HSE06 run on Sc5GeS4 (110) surface (space group I4/m), 11.7 Å film finished: density of electronic states g(E) within roughly 0.2 eV on either side of the Fermi level = 0.412 states/eV per atom
PBEsol run on MnFe2CoNi2 (space group P4/mmm) finished: S-wave velocity of the polycrystalline material = 3.453 km s⁻¹, elastic-constant Debye temperature T_D = 521.2 K
r2SCAN run on Mn2FeGe (space group F-43m) (remark: doubtful) finished: formation energy per atom = 0.04 eV per atom
HSE06 run on Ta5Nb2Ni6 (space group R-3m), (10-11) surface, 4.2 Å film finished: vacuum work function = 4.26 eV